When Cr on Ga's site at the Ga core of the Lomer edge dislocation in GaAs [F-43m] (Burgers vector 1/2⟨110⟩, line along ⟨110⟩, glide plane (001), core structure: 5/7 ring, one defect per 16.0 Å of line) is calculated with r²SCAN (remark: the crystal between the cell's cores is strongly sheared), the Cr nearest-neighbour distance at the dislocation core (q = 0) is 2.44 Å, the net atomic charge of Cr at the dislocation core from Löwdin population analysis, charge state 0 is 0.90 e, the m$_{Hirshfeld}$(Cr) at the dislocation core, q = 0 is 3.24 Bohr magnetons, the separation between the most favourable binding site and the centre of the dislocation core in charge state 0 is 5.0 Å and the excess Voronoi cell volume in the defect-free core at its preferred segregation site (charge state 0) is 1.5 %.